HSE06 predicts that Bi on the Sn site (BiSn) in a sheet of Sn2GeS2Se4 (25% Bi) has a calculated largest eigenvalue gap in the neighborhood of the Fermi level of 0.430 eV.